First-principles data

[RPBE ΔSCF on r2SCAN+rVV10 geometries] distorted cubic TaN(100) without adsorbates, surface Ta atom (bonded to 5 N, and to Cl of the adsorbate; 0.6 Å below the adsorbate-free surface's top heavy atom; one of 5 alike) beside intact adsorbed Si2Cl6, coverage = 0.65/nm2 (remark: its lab check passed, but had no case like this; the thin slab distorts; the surface is metastable, as it has a lower form; partly dissociated, with a bond stretched by over 18%; the slab is probably too thin, so it may be 0.4 eV off): Ta 4f7/2 CLS relative to the substrate component = -0.07 eV